Computed values

Q: What does scalar-relativistic ωB97M-V give for a single gas-phase pair of neutral Mn and Au atoms (lowest-energy electronic solution found, vs. two non-interacting atoms) (remark: not checked against measurements)?
A: The interaction energy ΔE_int at 0.3 Å is 10830.6 eV, the interaction energy ΔE_int at 0.35 Å is 7182.8 eV, the interaction energy ΔE_int at 0.4 Å is 4876.6 eV, the interaction energy ΔE_int at 0.45 Å is 3424.0 eV, the interaction energy ΔE_int at 0.5 Å is 2472.7 eV and the interaction energy ΔE_int at 0.6 Å is 1345.4 eV.

Q: What does scalar-relativistic PBE0 give for an isolated pair of neutral Ti and Pt atoms (lowest electronic state found, relative to the separate atoms) (remark: not checked against measurements; lacks spin-orbit coupling, which matters here)?
A: The interaction energy ΔE_int at 1 Å is 141.4 eV, the interaction energy ΔE_int at 1.1 Å is 85.47 eV, the interaction energy ΔE_int at 1.2 Å is 51.35 eV, the interaction energy ΔE_int at 1.3 Å is 29.87 eV, the interaction energy ΔE_int at 1.4 Å is 16.26 eV and the interaction energy ΔE_int at 1.5 Å is 7.832 eV.

Task: estimate the scalar-relativistic ωB97M-V result for a single gas-phase pair of neutral As and Rb atoms (lowest-energy electronic solution found, vs. two non-interacting atoms) (remark: not checked against measurements).
Answer: interaction energy ΔE_int at 0.3 Å 7879.1 eV, interaction energy ΔE_int at 0.35 Å 5306.8 eV, interaction energy ΔE_int at 0.4 Å 3704.2 eV, interaction energy ΔE_int at 0.45 Å 2639.9 eV, interaction energy ΔE_int at 0.5 Å 1944.2 eV and interaction energy ΔE_int at 0.6 Å 1094.6 eV

Q: What does scalar-relativistic MP2 give for an isolated pair of neutral Ne and K atoms (lowest electronic state found, relative to the separate atoms) (remark: not checked against measurements)?
A: The interaction energy ΔE_int at 1.5 Å is 8.464 eV, the interaction energy ΔE_int at 1.6 Å is 5.695 eV, the interaction energy ΔE_int at 1.8 Å is 2.542 eV, the interaction energy ΔE_int at 2 Å is 1.140 eV, the interaction energy ΔE_int at 2.2 Å is 0.533 eV and the interaction energy ΔE_int at 2.4 Å is 0.273 eV.

Q: What does scalar-relativistic ωB97M-V give for an isolated pair of neutral Al and Ag atoms (lowest electronic state found, relative to the separate atoms) (remark: not checked against measurements)?
A: The interaction energy ΔE_int at 1.1 Å is 63.29 eV, the interaction energy ΔE_int at 1.2 Å is 39.86 eV, the interaction energy ΔE_int at 1.3 Å is 25.36 eV, the interaction energy ΔE_int at 1.4 Å is 16.01 eV, the interaction energy ΔE_int at 1.5 Å is 9.936 eV and the interaction energy ΔE_int at 1.6 Å is 5.916 eV.

Task: estimate the scalar-relativistic LDA result for an isolated pair of neutral Hf and Re atoms (lowest electronic state found, relative to the separate atoms) (remark: not checked against measurements).
Answer: interaction energy ΔE_int at 0.45 Å 7133.0 eV, interaction energy ΔE_int at 0.5 Å 5011.3 eV, interaction energy ΔE_int at 0.6 Å 2536.4 eV, interaction energy ΔE_int at 0.7 Å 1357.2 eV, interaction energy ΔE_int at 0.8 Å 760.7 eV and interaction energy ΔE_int at 0.9 Å 436.5 eV

Task: estimate the scalar-relativistic ωB97M-V result for an isolated pair of neutral Hf and Bi atoms (lowest electronic state found, relative to the separate atoms) (remark: not checked against measurements).
Answer: interaction energy ΔE_int at 0.45 Å 7881.3 eV, interaction energy ΔE_int at 0.5 Å 5494.9 eV, interaction energy ΔE_int at 0.6 Å 2827.2 eV, interaction energy ΔE_int at 0.7 Å 1572.2 eV, interaction energy ΔE_int at 0.8 Å 915.5 eV and interaction energy ΔE_int at 0.9 Å 554.0 eV

Task: estimate the scalar-relativistic ωB97M-V result for a single gas-phase pair of neutral Cl and Ge atoms (lowest-energy electronic solution found, vs. two non-interacting atoms) (remark: not checked against measurements).
Answer: interaction energy ΔE_int at 1.8 Å -2.314 eV and interaction energy ΔE_int at 2 Å -3.827 eV

Task: estimate the scalar-relativistic LDA result for a single gas-phase pair of neutral Rh and I atoms (lowest-energy electronic solution found, vs. two non-interacting atoms) (remark: not checked against measurements).
Answer: interaction energy ΔE_int at 0.35 Å 8940.9 eV, interaction energy ΔE_int at 0.4 Å 6175.8 eV, interaction energy ΔE_int at 0.45 Å 4465.7 eV, interaction energy ΔE_int at 0.5 Å 3320.4 eV, interaction energy ΔE_int at 0.6 Å 1886.3 eV and interaction energy ΔE_int at 0.7 Å 1085.1 eV

Task: estimate the scalar-relativistic LDA result for an isolated pair of neutral Mg and Tl atoms (lowest electronic state found, relative to the separate atoms) (remark: not checked against measurements; lacks spin-orbit coupling, which matters here).
Answer: interaction energy ΔE_int at 2.6 Å -0.578 eV and interaction energy ΔE_int at 2.8 Å -0.703 eV

Task: estimate the scalar-relativistic Hartree-Fock result for a single gas-phase pair of neutral Co and Rb atoms (lowest-energy electronic solution found, vs. two non-interacting atoms) (remark: not checked against measurements).
Answer: interaction energy ΔE_int at 0.6 Å 910.5 eV, interaction energy ΔE_int at 0.7 Å 535.1 eV, interaction energy ΔE_int at 0.8 Å 307.4 eV, interaction energy ΔE_int at 0.9 Å 181.3 eV, interaction energy ΔE_int at 1 Å 112.3 eV and interaction energy ΔE_int at 1.1 Å 72.77 eV

Q: What does scalar-relativistic LDA give for a single gas-phase pair of neutral H and Au atoms (lowest-energy electronic solution found, vs. two non-interacting atoms) (remark: not checked against measurements)?
A: The interaction energy ΔE_int at 0.07 Å is 8519.5 eV, the interaction energy ΔE_int at 0.1 Å is 4844.6 eV, the interaction energy ΔE_int at 0.125 Å is 3306.6 eV, the interaction energy ΔE_int at 0.15 Å is 2357.6 eV, the interaction energy ΔE_int at 0.2 Å is 1306.7 eV and the interaction energy ΔE_int at 0.25 Å is 798.0 eV.

Task: estimate the scalar-relativistic CCSD(T) result for an isolated pair of neutral He and Fe atoms (lowest electronic state found, relative to the separate atoms) (remark: not checked against measurements).
Answer: interaction energy ΔE_int at 0.05 Å 10377.1 eV, interaction energy ΔE_int at 0.07 Å 6554.9 eV, interaction energy ΔE_int at 0.1 Å 3871.7 eV, interaction energy ΔE_int at 0.125 Å 2727.3 eV, interaction energy ΔE_int at 0.15 Å 2018.3 eV and interaction energy ΔE_int at 0.2 Å 1199.9 eV

Q: What does scalar-relativistic CCSD(T) give for a single gas-phase pair of neutral Mn and Os atoms (lowest-energy electronic solution found, vs. two non-interacting atoms) (remark: not checked against measurements)?
A: The interaction energy ΔE_int at 0.3 Å is 10441.3 eV and the interaction energy ΔE_int at 0.35 Å is 6932.9 eV.

Q: What does scalar-relativistic CCSD(T) give for a single gas-phase pair of neutral Zn and Ru atoms (lowest-energy electronic solution found, vs. two non-interacting atoms) (remark: not checked against measurements)?
A: The interaction energy ΔE_int at 2.2 Å is -0.122 eV and the interaction energy ΔE_int at 2.4 Å is -0.471 eV.

Q: What does scalar-relativistic LDA give for a single gas-phase pair of neutral Na and Cr atoms (lowest-energy electronic solution found, vs. two non-interacting atoms) (remark: not checked against measurements)?
A: The interaction energy ΔE_int at 1.6 Å is 4.234 eV, the interaction energy ΔE_int at 1.8 Å is 1.709 eV, the interaction energy ΔE_int at 2 Å is 0.379 eV, the interaction energy ΔE_int at 2.2 Å is -0.363 eV, the interaction energy ΔE_int at 2.4 Å is -0.760 eV and the interaction energy ΔE_int at 2.6 Å is -0.942 eV.

Q: What does scalar-relativistic LDA give for a single gas-phase pair of neutral Si and Pd atoms (lowest-energy electronic solution found, vs. two non-interacting atoms) (remark: not checked against measurements)?
A: The interaction energy ΔE_int at 1.1 Å is 57.06 eV, the interaction energy ΔE_int at 1.2 Å is 33.64 eV, the interaction energy ΔE_int at 1.3 Å is 19.03 eV, the interaction energy ΔE_int at 1.4 Å is 9.791 eV, the interaction energy ΔE_int at 1.5 Å is 3.949 eV and the interaction energy ΔE_int at 1.6 Å is 0.256 eV.

Q: What does scalar-relativistic CCSD(T) give for a single gas-phase pair of neutral Cu and Ta atoms (lowest-energy electronic solution found, vs. two non-interacting atoms) (remark: not checked against measurements; lacks spin-orbit coupling, which matters here)?
A: The interaction energy ΔE_int at 1.5 Å is 12.36 eV, the interaction energy ΔE_int at 1.6 Å is 7.403 eV, the interaction energy ΔE_int at 1.8 Å is 2.101 eV, the interaction energy ΔE_int at 2 Å is -0.211 eV and the interaction energy ΔE_int at 2.2 Å is -1.154 eV.

Task: estimate the scalar-relativistic ωB97M-V result for a single gas-phase pair of neutral Be and Ni atoms (lowest-energy electronic solution found, vs. two non-interacting atoms) (remark: not checked against measurements).
Answer: interaction energy ΔE_int at 0.8 Å 43.56 eV, interaction energy ΔE_int at 0.9 Å 25.09 eV, interaction energy ΔE_int at 1 Å 14.65 eV, interaction energy ΔE_int at 1.1 Å 8.523 eV, interaction energy ΔE_int at 1.2 Å 4.777 eV and interaction energy ΔE_int at 1.3 Å 2.423 eV

Q: What does scalar-relativistic r²SCAN give for a single gas-phase pair of neutral Cl and Cu atoms (lowest-energy electronic solution found, vs. two non-interacting atoms) (remark: not checked against measurements)?
A: The interaction energy ΔE_int at 0.5 Å is 947.3 eV, the interaction energy ΔE_int at 0.6 Å is 521.0 eV, the interaction energy ΔE_int at 0.7 Å is 284.0 eV, the interaction energy ΔE_int at 0.8 Å is 161.7 eV, the interaction energy ΔE_int at 0.9 Å is 96.46 eV and the interaction energy ΔE_int at 1 Å is 59.33 eV.

Q: What does scalar-relativistic Hartree-Fock give for a single gas-phase pair of neutral V and Pb atoms (lowest-energy electronic solution found, vs. two non-interacting atoms) (remark: not checked against measurements)?
A: The interaction energy ΔE_int at 0.7 Å is 783.7 eV, the interaction energy ΔE_int at 0.8 Å is 471.5 eV and the interaction energy ΔE_int at 0.9 Å is 298.6 eV.

Task: estimate the scalar-relativistic PBE0 result for a single gas-phase pair of neutral Ag and In atoms (lowest-energy electronic solution found, vs. two non-interacting atoms) (remark: not checked against measurements).
Answer: interaction energy ΔE_int at 0.8 Å 639.2 eV, interaction energy ΔE_int at 0.9 Å 402.6 eV, interaction energy ΔE_int at 1 Å 260.1 eV, interaction energy ΔE_int at 1.1 Å 170.5 eV, interaction energy ΔE_int at 1.2 Å 112.1 eV and interaction energy ΔE_int at 1.3 Å 73.02 eV

Q: What does scalar-relativistic LDA give for a single gas-phase pair of neutral Be and Xe atoms (lowest-energy electronic solution found, vs. two non-interacting atoms) (remark: not checked against measurements)?
A: The interaction energy ΔE_int at 0.125 Å is 9836.4 eV, the interaction energy ΔE_int at 0.15 Å is 7186.9 eV, the interaction energy ΔE_int at 0.2 Å is 4232.3 eV, the interaction energy ΔE_int at 0.25 Å is 2662.6 eV, the interaction energy ΔE_int at 0.3 Å is 1762.2 eV and the interaction energy ΔE_int at 0.35 Å is 1226.3 eV.

Q: What does scalar-relativistic r²SCAN give for a single gas-phase pair of neutral As and Ag atoms (lowest-energy electronic solution found, vs. two non-interacting atoms) (remark: not checked against measurements)?
A: The interaction energy ΔE_int at 0.3 Å is 9532.1 eV, the interaction energy ΔE_int at 0.4 Å is 4490.7 eV, the interaction energy ΔE_int at 0.45 Å is 3210.5 eV, the interaction energy ΔE_int at 0.5 Å is 2281.4 eV, the interaction energy ΔE_int at 0.6 Å is 1234.5 eV and the interaction energy ΔE_int at 0.7 Å is 727.5 eV.

Task: estimate the scalar-relativistic MP2 result for an isolated pair of neutral Be and Cs atoms (lowest electronic state found, relative to the separate atoms) (remark: not checked against measurements).
Answer: interaction energy ΔE_int at 1.5 Å 11.14 eV, interaction energy ΔE_int at 1.6 Å 8.202 eV, interaction energy ΔE_int at 1.8 Å 4.872 eV, interaction energy ΔE_int at 2 Å 3.339 eV, interaction energy ΔE_int at 2.2 Å 2.203 eV and interaction energy ΔE_int at 2.4 Å 1.407 eV

Q: What does scalar-relativistic MP2 give for a single gas-phase pair of neutral O and Mn atoms (lowest-energy electronic solution found, vs. two non-interacting atoms) (remark: not checked against measurements)?
A: The interaction energy ΔE_int at 0.4 Å is 832.3 eV, the interaction energy ΔE_int at 0.45 Å is 597.2 eV, the interaction energy ΔE_int at 0.5 Å is 422.8 eV, the interaction energy ΔE_int at 0.6 Å is 214.0 eV, the interaction energy ΔE_int at 0.7 Å is 112.7 eV and the interaction energy ΔE_int at 0.8 Å is 61.78 eV.

Task: estimate the scalar-relativistic r²SCAN result for a single gas-phase pair of neutral Rb and Lu atoms (lowest-energy electronic solution found, vs. two non-interacting atoms) (remark: not checked against measurements).
Answer: interaction energy ΔE_int at 0.35 Å 8959.6 eV, interaction energy ΔE_int at 0.4 Å 6112.7 eV, interaction energy ΔE_int at 0.45 Å 4309.1 eV, interaction energy ΔE_int at 0.5 Å 3098.0 eV, interaction energy ΔE_int at 0.6 Å 1623.3 eV and interaction energy ΔE_int at 0.7 Å 909.2 eV

Q: What does scalar-relativistic Hartree-Fock give for a single gas-phase pair of neutral N and Hg atoms (lowest-energy electronic solution found, vs. two non-interacting atoms) (remark: not checked against measurements)?
A: The interaction energy ΔE_int at 1.8 Å is 2.784 eV, the interaction energy ΔE_int at 2 Å is 1.573 eV, the interaction energy ΔE_int at 2.2 Å is 1.000 eV and the interaction energy ΔE_int at 2.4 Å is 0.646 eV.

Task: estimate the scalar-relativistic Hartree-Fock result for an isolated pair of neutral P atoms (lowest electronic state found, relative to the separate atoms) (remark: not checked against measurements).
Answer: interaction energy ΔE_int at 0.9 Å 94.89 eV, interaction energy ΔE_int at 1 Å 64.61 eV, interaction energy ΔE_int at 1.1 Å 42.75 eV, interaction energy ΔE_int at 1.2 Å 26.75 eV, interaction energy ΔE_int at 1.3 Å 15.52 eV and interaction energy ΔE_int at 1.4 Å 8.019 eV

Task: estimate the scalar-relativistic r²SCAN result for a single gas-phase pair of neutral Br and Mo atoms (lowest-energy electronic solution found, vs. two non-interacting atoms) (remark: not checked against measurements).
Answer: interaction energy ΔE_int at 0.3 Å 9214.1 eV, interaction energy ΔE_int at 0.35 Å 6143.2 eV, interaction energy ΔE_int at 0.4 Å 4288.6 eV, interaction energy ΔE_int at 0.45 Å 3123.0 eV, interaction energy ΔE_int at 0.5 Å 2245.6 eV and interaction energy ΔE_int at 0.6 Å 1201.7 eV

Q: What does scalar-relativistic Hartree-Fock give for a single gas-phase pair of neutral Ca and Sr atoms (lowest-energy electronic solution found, vs. two non-interacting atoms) (remark: not checked against measurements)?
A: The interaction energy ΔE_int at 1.2 Å is 74.27 eV, the interaction energy ΔE_int at 1.3 Å is 53.57 eV, the interaction energy ΔE_int at 1.4 Å is 39.46 eV, the interaction energy ΔE_int at 1.5 Å is 29.44 eV, the interaction energy ΔE_int at 1.6 Å is 22.21 eV and the interaction energy ΔE_int at 1.8 Å is 13.12 eV.

Task: estimate the scalar-relativistic CCSD(T) result for an isolated pair of neutral Sb and Lu atoms (lowest electronic state found, relative to the separate atoms) (remark: not checked against measurements).
Answer: interaction energy ΔE_int at 1.8 Å 9.584 eV, interaction energy ΔE_int at 2 Å 2.832 eV, interaction energy ΔE_int at 2.2 Å -0.455 eV and interaction energy ΔE_int at 2.4 Å -1.831 eV